Computed values

Task: estimate the Boltzmann equation in the hybrid HSE06 result for phenacite (beryllium silicate) (temperature: 300).
Answer: mean phonon thermal conductivity at 300 K from Boltzmann transport with the HSE06 hybrid functional 61.64 W/(m K), κ_L along the lowest-κ direction at 300 K (HSE06, BTE) 51.81 W/(m K), κ_L,max/κ_L,min at 300 K (HSE06, BTE) 1.57, mean relative phonon linewidth at 300 K (BTE, HSE06) 0.31 % and off-diagonal share of the lattice thermal conductivity at 300 K in an HSE06 BTE calculation 1.36 %

Q: What does Boltzmann equation in the hybrid HSE06 give for Ca3N2 (C2/m) (temperature: 300)?
A: The mean phonon thermal conductivity at 300 K from Boltzmann transport with the HSE06 hybrid functional is 2.86 W/(m K), the κ_L along the lowest-κ direction at 300 K (HSE06, BTE) is 2.24 W/(m K), the κ_L,max/κ_L,min at 300 K (HSE06, BTE) is 1.53, the mean relative phonon linewidth at 300 K (BTE, HSE06) is 4.27 % and the off-diagonal share of the lattice thermal conductivity at 300 K in an HSE06 BTE calculation is 25.27 %.

Task: estimate the Boltzmann equation in the hybrid HSE06 result for TaV₂O₆ (P4₁) (temperature: 300) (remark: without scattering by spins).
Answer: mean phonon thermal conductivity at 300 K from Boltzmann transport with the HSE06 hybrid functional 4.92 W/(m K), κ_L along the lowest-κ direction at 300 K (HSE06, BTE) 4.77 W/(m K) and κ_L,max/κ_L,min at 300 K (HSE06, BTE) 1.09

Q: What does Boltzmann equation in the hybrid HSE06 give for W₂Be₂C₃ (P6₃/mmc) (temperature: 300) (remark: without scattering by electrons; metallic, and in good metals electrons carry most of the heat; the lattice part leaves out scattering by electrons, so may be too high)?
A: The mean phonon thermal conductivity at 300 K from Boltzmann transport with the HSE06 hybrid functional is 105.65 W/(m K), the κ_L along the lowest-κ direction at 300 K (HSE06, BTE) is 41.33 W/(m K) and the κ_L,max/κ_L,min at 300 K (HSE06, BTE) is 3.33.

Q: What does Boltzmann equation in the hybrid HSE06 give for CuMnF6 (P-1) (temperature: 300) (remark: without scattering by spins)?
A: The mean phonon thermal conductivity at 300 K from Boltzmann transport with the HSE06 hybrid functional is 3.45 W/(m K), the phonon thermal conductivity κ_ph at 300 K in the direction of poorest heat conduction, calculated with HSE06 is 2.24 W/(m K) and the ratio of the largest to the smallest principal lattice thermal conductivity at 300 K calculated with the HSE06 hybrid functional is 2.

Q: What does Boltzmann equation in the hybrid HSE06 give for NaLuF4 (P3) (temperature: 300)?
A: The mean phonon thermal conductivity at 300 K from Boltzmann transport with the HSE06 hybrid functional is 1.98 W/(m K), the κ_L along the lowest-κ direction at 300 K (HSE06, BTE) is 1.90 W/(m K), the κ_L,max/κ_L,min at 300 K (HSE06, BTE) is 1.14, the mean relative phonon linewidth at 300 K (BTE, HSE06) is 4.50 % and the off-diagonal share of the lattice thermal conductivity at 300 K in an HSE06 BTE calculation is 26.00 %.

Task: estimate the Boltzmann equation in the hybrid HSE06 result for CdIr₂Te₄ (Fd3̄m) (temperature: 300, grain: 50).
Answer: mean phonon thermal conductivity at 300 K from Boltzmann transport with the HSE06 hybrid functional 12.68 W/(m K), κ_L along the lowest-κ direction at 300 K (HSE06, BTE) 12.68 W/(m K), κ_L,max/κ_L,min at 300 K (HSE06, BTE) 1.00, mean relative phonon linewidth at 300 K (BTE, HSE06) 0.71 %, off-diagonal share of the lattice thermal conductivity at 300 K in an HSE06 BTE calculation 1.62 % and average lattice thermal conductivity at 300 K for a grain size of 50 nm (HSE06) 3.3 W/(m K)

Q: What does Boltzmann equation in the hybrid HSE06 give for MgW6O12 (R3) (temperature: 300)?
A: The mean phonon thermal conductivity at 300 K from Boltzmann transport with the HSE06 hybrid functional is 10.58 W/(m K), the κ_L along the lowest-κ direction at 300 K (HSE06, BTE) is 8.47 W/(m K), the κ_L,max/κ_L,min at 300 K (HSE06, BTE) is 1.75, the mean relative phonon linewidth at 300 K (BTE, HSE06) is 1.10 % and the off-diagonal share of the lattice thermal conductivity at 300 K in an HSE06 BTE calculation is 1.57 %.

Task: estimate the Boltzmann equation in the hybrid HSE06 result for AlSiCN (P3m1) (temperature: 300).
Answer: mean phonon thermal conductivity at 300 K from Boltzmann transport with the HSE06 hybrid functional 308.05 W/(m K), κ_L along the lowest-κ direction at 300 K (HSE06, BTE) 243.22 W/(m K), κ_L,max/κ_L,min at 300 K (HSE06, BTE) 1.40, mean relative phonon linewidth at 300 K (BTE, HSE06) 0.18 % and off-diagonal share of the lattice thermal conductivity at 300 K in an HSE06 BTE calculation 0.02 %

Task: estimate the Boltzmann equation in the hybrid HSE06 result for Cu3O4 (P4/m) (temperature: 300) (remark: without scattering by spins, k-mesh untested).
Answer: mean phonon thermal conductivity at 300 K from Boltzmann transport with the HSE06 hybrid functional 56.15 W/(m K), phonon thermal conductivity κ_ph at 300 K in the direction of poorest heat conduction, calculated with HSE06 15.62 W/(m K) and ratio of the largest to the smallest principal lattice thermal conductivity at 300 K calculated with the HSE06 hybrid functional 8.8

Q: What does Boltzmann equation in the hybrid HSE06 give for Si₃As₄ (P2₁/m) (temperature: 300)?
A: The mean phonon thermal conductivity at 300 K from Boltzmann transport with the HSE06 hybrid functional is 14.66 W/(m K), the phonon thermal conductivity κ_ph at 300 K in the direction of poorest heat conduction, calculated with HSE06 is 1.81 W/(m K), the ratio of the largest to the smallest principal lattice thermal conductivity at 300 K calculated with the HSE06 hybrid functional is 18.1, the HSE06 average phonon linewidth-to-frequency ratio at 300 K is 0.3 % and the off-diagonal share of the lattice thermal conductivity at 300 K in an HSE06 BTE calculation is 0.52 %.

Task: estimate the Boltzmann equation in the hybrid HSE06 result for Be₂H₂Se (I4̄2d) (temperature: 300, grain: 20).
Answer: mean phonon thermal conductivity at 300 K from Boltzmann transport with the HSE06 hybrid functional 30.44 W/(m K), κ_L along the lowest-κ direction at 300 K (HSE06, BTE) 29.86 W/(m K), κ_L,max/κ_L,min at 300 K (HSE06, BTE) 1.03, mean relative phonon linewidth at 300 K (BTE, HSE06) 1.49 %, off-diagonal share of the lattice thermal conductivity at 300 K in an HSE06 BTE calculation 0.73 % and average lattice thermal conductivity at 300 K for a grain size of 20 nm (HSE06) 5.1 W/(m K)

Q: What does Boltzmann equation in the hybrid HSE06 give for BeScAlTiO₆ (Pna2₁) (temperature: 300)?
A: The mean phonon thermal conductivity at 300 K from Boltzmann transport with the HSE06 hybrid functional is 9.26 W/(m K), the κ_L along the lowest-κ direction at 300 K (HSE06, BTE) is 8.13 W/(m K), the κ_L,max/κ_L,min at 300 K (HSE06, BTE) is 1.22, the mean relative phonon linewidth at 300 K (BTE, HSE06) is 1.38 % and the off-diagonal share of the lattice thermal conductivity at 300 K in an HSE06 BTE calculation is 9.07 %.

Q: What does Boltzmann equation in the hybrid HSE06 give for 3R-copper indium oxide (temperature: 300, grain: 50)?
A: The mean phonon thermal conductivity at 300 K from Boltzmann transport with the HSE06 hybrid functional is 31.95 W/(m K), the κ_L along the lowest-κ direction at 300 K (HSE06, BTE) is 26.91 W/(m K), the κ_L,max/κ_L,min at 300 K (HSE06, BTE) is 1.56, the mean relative phonon linewidth at 300 K (BTE, HSE06) is 1.14 %, the off-diagonal share of the lattice thermal conductivity at 300 K in an HSE06 BTE calculation is 0.32 % and the average lattice thermal conductivity at 300 K for a grain size of 50 nm (HSE06) is 10.3 W/(m K).

Task: estimate the Boltzmann equation in the hybrid HSE06 result for BaAgCuSiTe₄ (P3₁) (temperature: 300).
Answer: mean phonon thermal conductivity at 300 K from Boltzmann transport with the HSE06 hybrid functional 0.56 W/(m K), κ_L along the lowest-κ direction at 300 K (HSE06, BTE) 0.52 W/(m K), κ_L,max/κ_L,min at 300 K (HSE06, BTE) 1.11, HSE06 average phonon linewidth-to-frequency ratio at 300 K 5.0 % and fraction of the lattice thermal conductivity due to wave-like tunneling at 300 K with the HSE06 hybrid functional 27 %

Q: What does Boltzmann equation in the hybrid HSE06 give for Ga₂Ti₂O₇ (C2/m) (temperature: 300)?
A: The mean phonon thermal conductivity at 300 K from Boltzmann transport with the HSE06 hybrid functional is 5.91 W/(m K), the phonon thermal conductivity κ_ph at 300 K in the direction of poorest heat conduction, calculated with HSE06 is 2.75 W/(m K), the ratio of the largest to the smallest principal lattice thermal conductivity at 300 K calculated with the HSE06 hybrid functional is 3.8, the HSE06 average phonon linewidth-to-frequency ratio at 300 K is 3.9 % and the off-diagonal share of the lattice thermal conductivity at 300 K in an HSE06 BTE calculation is 11.88 %.

Q: What does Boltzmann equation in the hybrid HSE06 give for Ge₂Se (Cmmm) (temperature: 300) (remark: k-mesh untested)?
A: The mean phonon thermal conductivity at 300 K from Boltzmann transport with the HSE06 hybrid functional is 8.10 W/(m K), the κ_L along the lowest-κ direction at 300 K (HSE06, BTE) is 3.72 W/(m K) and the κ_L,max/κ_L,min at 300 K (HSE06, BTE) is 4.01.

Q: What does Boltzmann equation in the hybrid HSE06 give for Cs₂Zn₃Te₄ (Ibam) (temperature: 300)?
A: The mean phonon thermal conductivity at 300 K from Boltzmann transport with the HSE06 hybrid functional is 0.56 W/(m K), the κ_L along the lowest-κ direction at 300 K (HSE06, BTE) is 0.35 W/(m K), the κ_L,max/κ_L,min at 300 K (HSE06, BTE) is 2.03, the mean relative phonon linewidth at 300 K (BTE, HSE06) is 3.22 % and the off-diagonal share of the lattice thermal conductivity at 300 K in an HSE06 BTE calculation is 20.55 %.

Q: What does Boltzmann equation in the hybrid HSE06 give for Mg₂ZnV₂O₈ (I4̄) (temperature: 300)?
A: The mean phonon thermal conductivity at 300 K from Boltzmann transport with the HSE06 hybrid functional is 1.31 W/(m K), the κ_L along the lowest-κ direction at 300 K (HSE06, BTE) is 0.92 W/(m K), the κ_L,max/κ_L,min at 300 K (HSE06, BTE) is 1.62, the HSE06 average phonon linewidth-to-frequency ratio at 300 K is 5.4 % and the fraction of the lattice thermal conductivity due to wave-like tunneling at 300 K with the HSE06 hybrid functional is 66 %.

Task: estimate the Boltzmann equation in the hybrid HSE06 result for GaAlN₂ (P3m1) (temperature: 300).
Answer: mean phonon thermal conductivity at 300 K from Boltzmann transport with the HSE06 hybrid functional 187.21 W/(m K), κ_L along the lowest-κ direction at 300 K (HSE06, BTE) 134.89 W/(m K), κ_L,max/κ_L,min at 300 K (HSE06, BTE) 1.58, mean relative phonon linewidth at 300 K (BTE, HSE06) 0.30 % and off-diagonal share of the lattice thermal conductivity at 300 K in an HSE06 BTE calculation 0.00 %

Task: estimate the Boltzmann equation in the hybrid HSE06 result for ZnAu₂SnS₄ (C2/m) (temperature: 300).
Answer: mean phonon thermal conductivity at 300 K from Boltzmann transport with the HSE06 hybrid functional 3.02 W/(m K), phonon thermal conductivity κ_ph at 300 K in the direction of poorest heat conduction, calculated with HSE06 1.77 W/(m K), ratio of the largest to the smallest principal lattice thermal conductivity at 300 K calculated with the HSE06 hybrid functional 2.9, HSE06 average phonon linewidth-to-frequency ratio at 300 K 4.1 % and off-diagonal share of the lattice thermal conductivity at 300 K in an HSE06 BTE calculation 5.55 %

Task: estimate the Boltzmann equation in the hybrid HSE06 result for Sc₂TeSe₂ (Immm) (temperature: 300).
Answer: mean phonon thermal conductivity at 300 K from Boltzmann transport with the HSE06 hybrid functional 5.79 W/(m K), κ_L along the lowest-κ direction at 300 K (HSE06, BTE) 3.94 W/(m K), κ_L,max/κ_L,min at 300 K (HSE06, BTE) 1.73, mean relative phonon linewidth at 300 K (BTE, HSE06) 2.69 % and off-diagonal share of the lattice thermal conductivity at 300 K in an HSE06 BTE calculation 2.52 %

Task: estimate the Boltzmann equation in the hybrid HSE06+D3 result for beta-indium monoselenide (temperature: 300).
Answer: mean phonon thermal conductivity at 300 K from Boltzmann transport with the HSE06 hybrid functional 8.12 W/(m K), κ_L along the lowest-κ direction at 300 K (HSE06, BTE) 2.11 W/(m K), κ_L,max/κ_L,min at 300 K (HSE06, BTE) 5.26, mean relative phonon linewidth at 300 K (BTE, HSE06) 0.87 % and off-diagonal share of the lattice thermal conductivity at 300 K in an HSE06 BTE calculation 0.50 %
Measurements on InSe (γ, R3m) find a thermal conductivity of 10.42 W/(m K) (in the basal plane).

Task: estimate the Boltzmann equation in the hybrid HSE06 result for SrAlGeO3(BO3) (P-3) (temperature: 300).
Answer: mean phonon thermal conductivity at 300 K from Boltzmann transport with the HSE06 hybrid functional 7.76 W/(m K), phonon thermal conductivity κ_ph at 300 K in the direction of poorest heat conduction, calculated with HSE06 3.09 W/(m K), ratio of the largest to the smallest principal lattice thermal conductivity at 300 K calculated with the HSE06 hybrid functional 3.3, HSE06 average phonon linewidth-to-frequency ratio at 300 K 1.3 % and off-diagonal share of the lattice thermal conductivity at 300 K in an HSE06 BTE calculation 5.79 %